First-principles data

At the r2SCAN meta-GGA level, ScMoO2(11-20) surface in R-3m (7.6 Å slab) shows a work function of 1.96 eV. According to DFT (PBEsol), YGeS(101) surface in P4/nmm (13.7 Å slab) has a work function of 4.24 eV. According to HSE06 hybrid DFT, the (100) surface of Ca2CuO3 in Immm (6.5 Å film) has a work function of 2.77 eV. At the r2SCAN meta-GGA level, Sc3Ir2Zn(101) surface in P4/mmm (6.1 Å slab) shows a work function of 3.52 eV.